[DD-RSH-CAM with spin-orbit coupling] PbBr2Cl2 (C2/m): calculated energy band gap = 3.83 eV